Q: What does PBEsol give for the band of the Si-O stretch of OH bonded to Si and Sn (one mode per cell) at the reacting site before the step Sn-O-H* + HfCl4 → Sn-O-HfCl3* + HCl (earlier: SnCl4 binds at O-H and loses Cl as HCl, then H2O replaces the grafted group's Cl with OH, releasing HCl (three times)) on OH-terminated α-cristobalite SiO₂(101) with 4.9 single Si-OH groups per nm² (cell area 1.6 nm²) (remark: such values missed their lab check in r2SCAN+rVV10)?
A: The harm. freq. is 810 cm-1.

Q: What does PBEsol give for the band of the symmetric C-H stretch of CH3 bonded to N (2 modes per cell) at the reacting site before the step SiMe3* → SiMe2* + Me* (earlier: SiMe3(NMe2) dissociates at its bond to NMe2) on pristine Al(111) (cell area 1.1 nm²) (remark: such values missed their lab check in r2SCAN+rVV10)?
A: The ω_harm (intensity-weighted mean) is 2883 cm-1.